PdFeO2 (R-3m), on the lattice of PdCoO2 / DFT-HSE06 (remark: doubtful: the run may have ended in a false, metastable or unconverged electronic or spin state) / net spin moment: 0.21 μB/atom
V2InO6 (C2/m), +2.25% biaxial strain in the (001) plane / DFT-HSE06 / net spin moment: 0.11 μB/atom
Ni3Cd (Pmm2), on the lattice of Ni3Ag / DFT (LDA) / net spin moment: 0.12 μB/atom
Cr3Hf2Ta3C8 (#10), uniaxial strain ε = +1.5% along [001] / HISS / net spin moment: 0.50 μB/atom
Ti2TaV3C4 (#164) / optB88-vdW+SOC / net spin moment: 0.18 μB/atom
Co4PtSi5 (P4/m) / DFT-HSE06 / net spin moment: 0.34 μB/atom
ZrTa2Fe3 (#123), (100)-layered antiferromagnetic order / BEEF-vdW / net spin moment: 0.00 μB/atom
PtCo2Ni9 (#123), at 4 GPa / LDA+SOC / net spin moment: 0.76 μB/atom